Q: What does dielectric-dependent PBE0 give for the amorphous La0.7Y0.3O1.29N0.14/4H-SiC insulator-semiconductor interface (remark: a learned potential made the glass)?
A: The calculated insulator gap is 3.644 eV.

Q: What does DFT (r2SCAN) give for Be in place of In at the interface of TiN(001) on InP(001) (0.72×10¹⁴ per cm²) (remark: the Fermi level reaches a band edge; an idealized interface; this method failed its lab check on Si and Ge)?
A: The shift of the electron barrier (doped less clean) is 0.68 eV.